DFT results

bare NiO(100), reaction Ni* + 2 HCl(g) + TMEDA(g) → Ni vacancy holding 2 H + NiCl2(TMEDA)(g) (TMEDA = tetramethylethylenediamine) at a top Ni atom (originally bonded to 5 O), 1.38 nm² cell | r2SCAN+rVV10 (remark: not checked against measurements) | energy change of the overall reaction per etched atom: -1.81 eV
bulk LaF3 (P-3c1), etch reaction LaF3(s) + 3 iPrOH(g) → La(OiPr)3(g) + 3 HF(g) | r2SCAN+rVV10 | energy change of the overall reaction per etched atom: 6.51 eV
bulk CuCl (F-43m), etch reaction CuCl(s) + HNMe2(g) → Cu(NMe2)(g) + HCl(g) | ωB97M-V//r2SCAN+rVV10 (remark: only r2SCAN+rVV10 has a lab check's verdict) | energy change of the overall reaction per etched atom: 4.02 eV
FeF3(01-12) at its fivefold site, reaction Fe* + 3 F* + 3 SiCl4(g) → Fe vacancy + FeCl3(g) + 3 SiFCl3(g) at a top Fe atom (originally bonded to 5 F), 1.33 nm² cell | ωB97M-V//r2SCAN+rVV10 (remark: r2SCAN+rVV10 missed its lab check on which materials etch) | energy change of the overall reaction per etched atom: 2.50 eV
(011̄2) CrF₃ at the fivefold site, reaction Cr* + 3 F* + 2 Ga(NMe2)3(g) → Cr vacancy + CrF(NMe2)2(g) + 2 GaF(NMe2)2(g) at a top Cr atom (originally bonded to 5 F), in-plane supercell area: 1.27 nm2 | rev-vdW-DF2//r2SCAN+rVV10 (remark: r2SCAN+rVV10 missed its lab check on which materials etch; includes a rearrangement of the surface; its electronic state is in doubt) | energy change of the overall reaction per etched atom: 4.16 eV
bulk CoO (Fm-3m), etch reaction CoO(s) + 2 HCl(g) + CO(g) → CoCl2(CO)(g) + H2O(g) | r2SCAN+rVV10 (remark: another spin state is close in energy) | energy change of the overall reaction per etched atom: -0.03 eV
α-AlF₃(011̄2) at its fivefold-coordinated site, reaction Al* + 3 F* + PEt3(g) → Al vacancy + AlF3(PEt3)(g) at a top Al atom (originally bonded to 5 F), in-plane supercell area: 1.92 nm2 | RPBE//r2SCAN+rVV10 (remark: not checked against measurements) | energy change of the overall reaction per etched atom: 1.88 eV
(111)-oriented CdF₂ surface, reaction Cd* + 2 F* + H(Me2amd)(g) → Cd vacancy + CdF(Me2amd)(g) + HF(g) (Me2amd = N,N'-dimethylacetamidinate) at a top Cd atom (originally bonded to 7 F), in-plane supercell area: 1.50 nm2 | r2SCAN+rVV10 (remark: this method missed its lab check on which materials etch) | energy change of the overall reaction per etched atom: 4.64 eV
bulk NiF2 (P42/mnm), etch reaction NiF2(s) + 2 pyridine(g) → NiF2(py)2(g) (py = pyridine) | rev-vdW-DF2//r2SCAN+rVV10 (remark: only r2SCAN+rVV10 has a lab check's verdict; a structure isn't fully relaxed; another spin state is close in energy) | energy change of the overall reaction per etched atom: -0.52 eV
fluorine-terminated bixbyite-type In₂O₃(111) with a F surface density of 3.4 nm⁻², reaction In* + 3 F* + 2 THF(g) → In vacancy + InF3(THF)2(g) at a top In atom (originally bonded to 3 O and 3 F), in-plane supercell area: 1.78 nm2 | rev-vdW-DF2//r2SCAN+rVV10 (remark: not checked against measurements) | energy change of the overall reaction per etched atom: 3.47 eV
ZnF2(101), reaction Zn* + 2 F* + Al(CH3)3(g) → Zn vacancy + ZnF(CH3)(g) + AlF(CH3)2(g) at a top Zn atom (originally bonded to 5 F), 1.32 nm² cell | r2SCAN+rVV10 (remark: this method missed its lab check on which materials etch) | energy change of the overall reaction per etched atom: 2.17 eV
bulk solid SnF₄ (I4/mmm), etch reaction SnF4(s) + H2O(g) → SnF3(OH)(g) + HF(g) | HSE06-D3(BJ)//r2SCAN+rVV10 (remark: only r2SCAN+rVV10 has a lab check's verdict) | energy change of the overall reaction per etched atom: 1.92 eV
bulk solid MnCl₂ (R-3m), etch reaction MnCl2(s) + 2 C2H6(g) → Mn(C2H5)2(g) + 2 HCl(g) | ωB97M-V//r2SCAN+rVV10 (remark: only r2SCAN+rVV10 has a lab check's verdict) | energy change of the overall reaction per etched atom: 7.14 eV
GaF₃(011̄2) with one added GaF₃ unit, reaction Ga* + 3 F* + Si(CH3)3(OCH3)(g) → GaF2(OCH3)(g) + SiF(CH3)3(g) at the added Ga atom (originally bonded to 6 F), in-plane supercell area: 2.01 nm2 | HSE06-D3(BJ)//r2SCAN+rVV10 (remark: r2SCAN+rVV10 missed its lab check on which materials etch) | energy change of the overall reaction per etched atom: 2.18 eV
ZrF₄(1̄11) in the β phase, reaction Zr* + 4 F* + 3 H2(g) → Zr vacancy + ZrH3F(g) + 3 HF(g) at a top Zr atom (originally bonded to 6 F), in-plane supercell area: 1.80 nm2 | rev-vdW-DF2//r2SCAN+rVV10 (remark: r2SCAN+rVV10 missed its lab check on which materials etch) | energy change of the overall reaction per etched atom: 9.02 eV
β-PbF2(111), reaction Pb* + 2 F* + HCOOH(g) → Pb vacancy + PbF(HCOO)(g) + HF(g) at a top Pb atom (originally bonded to 7 F), 1.35 nm² cell | RPBE//r2SCAN+rVV10 (remark: r2SCAN+rVV10 missed its lab check on which materials etch; may include a rearrangement of the surface; the vacancy's form may be peculiar to r2SCAN+rVV10) | energy change of the overall reaction per etched atom: 2.83 eV
fluorinated α-phase Al₂O₃(0001) with 15.3 F per square nanometre, reaction Al* + 3 F* + 2 CH3COOH(g) → Al vacancy + AlF(CH3COO)2(g) + 2 HF(g) at a top Al atom (originally bonded to 3 O and 3 F), in-plane supercell area: 1.37 nm2 | HSE06-D3(BJ)//r2SCAN+rVV10 (remark: r2SCAN+rVV10 missed its lab check on which materials etch) | energy change of the overall reaction per etched atom: 4.16 eV
BaF2(111), reaction Ba* + 2 F* + 2 pyridine(g) → Ba vacancy + BaF2(py)2(g) (py = pyridine) at a top Ba atom (originally bonded to 7 F), 1.48 nm² cell | HSE06-D3(BJ)//r2SCAN+rVV10 (remark: not checked against measurements) | energy change of the overall reaction per etched atom: 4.48 eV
Ni(111) with an adatom, reaction Ni* + 2 HCl(g) + pyridine(g) → NiCl2(py)(g) + H2(g) (py = pyridine) at the added Ni atom (originally bonded to 3 Ni), 1.30 nm² cell | rev-vdW-DF2//r2SCAN+rVV10 (remark: not checked against measurements) | energy change of the overall reaction per etched atom: -0.91 eV
fluorinated monoclinic HfO2(-111), with 18.3 F per nm², reaction Hf* + 4 F* + PEt3(g) → Hf vacancy + HfF4(PEt3)(g) at a top Hf atom (originally bonded to 6 F; already out on the surface, 6.3 Å from its lattice site), in a rebuilt form of the surface, 1.31 nm² cell | RPBE//r2SCAN+rVV10 (remark: not checked against measurements; the surface has many rebuilt forms, and lower ones may exist; the surface is metastable, as it has a lower form) | energy change of the overall reaction per etched atom: 0.34 eV
bulk ScF3 (Pm-3m), etch reaction ScF3(s) + en(g) → ScF3(en)(g) (en = ethylenediamine) | rev-vdW-DF2//r2SCAN+rVV10 (remark: only r2SCAN+rVV10 has a lab check's verdict) | energy change of the overall reaction per etched atom: 1.24 eV
bulk solid LaCl₃ (P63/m), etch reaction LaCl3(s) + HBr(g) → LaCl2Br(g) + HCl(g) | r2SCAN+rVV10 | energy change of the overall reaction per etched atom: 3.43 eV
bulk MgF2 (P42/mnm), etch reaction MgF2(s) + PEt3(g) → MgF2(PEt3)(g) | r2SCAN+rVV10 | energy change of the overall reaction per etched atom: 3.13 eV
a-ZrF₄, reaction Zr* + 4 F* + 2 C2H6(g) → Zr vacancy + ZrF2(C2H5)2(g) + 2 HF(g) at a top Zr atom (originally bonded to 6 F), in-plane supercell area: 1.39 nm2 | rev-vdW-DF2//r2SCAN+rVV10 (remark: r2SCAN+rVV10 missed its lab check on which materials etch; one site of one small amorphous model) | energy change of the overall reaction per etched atom: 7.29 eV
bulk Mo (Im-3m), etch reaction Mo(s) + 2 CO(g) → Mo(CO)2(g) | r2SCAN+rVV10 (remark: not checked against measurements) | energy change of the overall reaction per etched atom: 3.14 eV
fluorinated rutile SnO₂(110) (9.3 F/nm²), reaction Sn* + 4 F* + Zn(C2H5)2(g) → Sn vacancy + SnF3(C2H5)(g) + ZnF(C2H5)(g) at a top Sn atom (originally bonded to 5 O and 1 F), in-plane supercell area: 1.29 nm2 | HSE06-D3(BJ)//r2SCAN+rVV10 (remark: r2SCAN+rVV10 missed its lab check on which materials etch; sensitive to the slab's thickness) | energy change of the overall reaction per etched atom: 4.67 eV
bulk Y2O3 (Ia-3), etch reaction 1/2 Y2O3(s) + 3 HCl(g) + 2 NH3(g) → YCl3(NH3)2(g) + 1.5 H2O(g) | ωB97M-V//r2SCAN+rVV10 (remark: only r2SCAN+rVV10 has a lab check's verdict) | energy change of the overall reaction per etched atom: -1.46 eV
(1̄11)-oriented HfF₄ surface, reaction Hf* + 4 F* + HCl(g) → Hf vacancy + HfF3Cl(g) + HF(g) at a top Hf atom (originally bonded to 6 F), in-plane supercell area: 1.78 nm2 | rev-vdW-DF2//r2SCAN+rVV10 (remark: r2SCAN+rVV10 missed its lab check on which materials etch) | energy change of the overall reaction per etched atom: 2.55 eV
bulk solid CuCl₂ (C2/m), etch reaction CuCl2(s) + CH3COOH(g) → CuCl(CH3COO)(g) + HCl(g) | RPBE//r2SCAN+rVV10 (remark: only r2SCAN+rVV10 has a lab check's verdict) | energy change of the overall reaction per etched atom: 0.70 eV